Computed values

r2SCAN+rVV10 predicts that NH2/NH-terminated a-Si3N4 with 5.2 HF/nm² adsorbed (rearranged structure) (1.16 nm² cell) (remark: a rebuilt layer, which a real surface needn't reach; one patch of a glass that a learned potential made) has an initial-state mean Bader charge of the surface silicon atoms that go on to bond 1 added F of 3.21 e, a post-modification mean Bader charge of surface Si bound to 1 added F of 3.25 e, an average initial length of the Si–N back bonds left unbroken by the modification, for surface Si atoms that bond to 1 added F of 1.721 angstrom and an average backbond length to N after the modification for surface Si bound to 1 of the added F (intact backbonds only) of 1.722 angstrom. r2SCAN+rVV10 predicts that O-covered NiAl(110) at a coverage of 26.0 O atoms/nm², starting from the clean surface (0.92 nm² cell) (remark: a rebuilt layer, which a real surface needn't reach) has an initial mean Bader charge on lifted surface Al with 3 bonds to added O of 2.00 e, a final mean Bader charge on lifted surface Al with 3 bonds to added O of 2.38 e, an Al–Ni bond length before modification, averaged over the intact back bonds of raised surface Al bonded to 3 added O of 2.443 angstrom and an Al–Ni bond length following modification, averaged over the intact back bonds of raised surface Al bonded to 3 added O of 2.657 angstrom. r2SCAN+rVV10 predicts that hydroxylated wurtzite ZnO(0001), with 5.6 bridging OH per nm², after replacing 0.9 OH per nm² by Cl (1.08 nm² cell) (remark: a rebuilt layer, which a real surface needn't reach; the polar slab has an unscreened field) has an initial-state mean Bader charge of the surface zinc atoms that go on to bond 1 added Cl of 1.31 e, a post-modification mean Bader charge of surface Zn bound to 1 added Cl of 1.26 e, an average initial length of the Zn–O back bonds left unbroken by the modification, for surface Zn atoms that bond to 1 added Cl of 1.986 angstrom and an average backbond length to O after the modification for surface Zn bound to 1 of the added Cl (intact backbonds only) of 1.959 angstrom. r2SCAN+rVV10 predicts that initially bare Si(100), with buckled dimers (p(2×2)), after adsorbing 5.1 HCl per nm² (1.18 nm² cell) (remark: a rebuilt layer, which a real surface needn't reach) has an initial-state mean Bader charge of the surface silicon atoms that go on to bond 1 added Cl of -0.01 e, a post-modification mean Bader charge of surface Si bound to 1 added Cl of 0.71 e, an average initial length of the Si–Si back bonds left unbroken by the modification, for surface Si atoms that bond to 1 added Cl of 2.352 angstrom and a mean d(Si–Si) of intact back bonds, post-modification, surface Si with 1 added Cl of 2.378 angstrom. r2SCAN+rVV10 predicts that initially bare Al(111), after adsorbing 10.9 O per nm² (0.83 nm² cell) has an initial-state mean Bader charge of the surface aluminum atoms that go on to bond 2 added O of 0.01 e, a post-modification mean Bader charge of surface Al bound to 2 added O of 1.38 e, an average initial length of the Al–Al back bonds left unbroken by the modification, for surface Al atoms that bond to 2 added O of 2.833 angstrom and a mean d(Al–Al) of intact back bonds, post-modification, surface Al with 2 added O of 2.826 angstrom. r2SCAN+rVV10 predicts that initially bare Pt(111), after adsorbing 3.7 O per nm² (0.80 nm² cell) (remark: r2SCAN+rVV10's magnetism here may be an artefact) has an initial-state mean Bader charge of the surface platinum atoms that go on to bond 1 added O of -0.05 e, a post-modification mean Bader charge of surface Pt bound to 1 added O of 0.24 e, an average initial length of the Pt–Pt back bonds left unbroken by the modification, for surface Pt atoms that bond to 1 added O of 2.782 angstrom and a mean d(Pt–Pt) of intact back bonds, post-modification, surface Pt with 1 added O of 2.793 angstrom. r2SCAN+rVV10 predicts that hydroxylated rutile SnO2(110), with 4.7 terminal OH and 4.7 bridging OH per nm², after replacing 7.0 OH per nm² by Cl (1.29 nm² cell) (remark: sensitive to the slab's thickness) has an initial-state mean Bader charge of the surface tin atoms that go on to bond 1 added Cl of 2.61 e, a post-modification mean Bader charge of surface Sn bound to 1 added Cl of 2.54 e, an average initial length of the Sn–O back bonds left unbroken by the modification, for surface Sn atoms that bond to 1 added Cl of 2.069 angstrom and an average backbond length to O after the modification for surface Sn bound to 1 of the added Cl (intact backbonds only) of 2.061 angstrom. r2SCAN+rVV10 predicts that Cl-covered AlN(10-10) at a coverage of 8.6 Cl atoms/nm², starting from the clean surface (0.93 nm² cell) (remark: a rebuilt layer, which a real surface needn't reach) has an initial-state mean Bader charge of the surface nitrogen atoms that go on to bond 1 added Cl of -2.42 e, a post-modification mean Bader charge of surface N bound to 1 added Cl of -0.85 e, an average initial length of the N–Al back bonds left unbroken by the modification, for surface N atoms that bond to 1 added Cl of 1.804 angstrom and an average backbond length to Al after the modification for surface N bound to 1 of the added Cl (intact backbonds only) of 1.903 angstrom. r2SCAN+rVV10 gives HCl-dosed m-HfO2(-111), initially clean, at an uptake of 10.7 HCl nm⁻² (1.31 nm² cell) (remark: a rebuilt layer, which a real surface needn't reach) an initial mean Bader charge on lifted surface Hf with 6 bonds to added Cl of 2.69 e and a final mean Bader charge on lifted surface Hf with 6 bonds to added Cl of 2.47 e. r2SCAN+rVV10 predicts that fluorine-modified NiSi(010) (initially bare, 14.2 adsorbed F/nm², Pnma indexing with b as the smallest lattice constant) (1.13 nm² cell) (remark: a rebuilt layer, which a real surface needn't reach; the starting surface has a lower form) has an initial-state mean Bader charge of the surface nickel atoms that go on to bond 2 added F of -0.53 e, a post-modification mean Bader charge of surface Ni bound to 2 added F of -0.08 e, an average initial length of the Ni–Si back bonds left unbroken by the modification, for surface Ni atoms that bond to 2 added F of 2.219 angstrom and an average backbond length to Si after the modification for surface Ni bound to 2 of the added F (intact backbonds only) of 2.325 angstrom. r2SCAN+rVV10 predicts that initially pristine α-MoO3(010) with HF adsorbed at 10.8 nm⁻² (1.29 nm² cell) (remark: a rebuilt layer, which a real surface needn't reach; the slab may be too thin) has an initial-state mean Bader charge of the surface molybdenum atoms that go on to bond 1 added F of 2.80 e, a post-modification mean Bader charge of surface Mo bound to 1 added F of 2.90 e, an average initial length of the Mo–O back bonds left unbroken by the modification, for surface Mo atoms that bond to 1 added F of 1.876 angstrom and an average backbond length to O after the modification for surface Mo bound to 1 of the added F (intact backbonds only) of 1.847 angstrom. r2SCAN+rVV10 gives F-covered GaN(10-10) at a coverage of 18.3 F atoms/nm², starting from the clean surface (0.99 nm² cell) (remark: a rebuilt layer, which a real surface needn't reach) an initial-state mean Bader charge of the surface gallium atoms that go on to bond 1 added F of 1.65 e, a post-modification mean Bader charge of surface Ga bound to 1 added F of 1.76 e, an average initial length of the Ga–N back bonds left unbroken by the modification, for surface Ga atoms that bond to 1 added F of 1.931 angstrom and an average backbond length to N after the modification for surface Ga bound to 1 of the added F (intact backbonds only) of 1.909 angstrom.